Simulation summary

Calculations on PtAl2 in Fm-3m (cubic fluorite phase, [111] tensile loading, zero lateral and shear stresses) with RPBE (remark: not checked against measurements; in r2SCAN an instability sets in before the peak) yield a nominal tensile strain at the stress maximum of 32.5 %.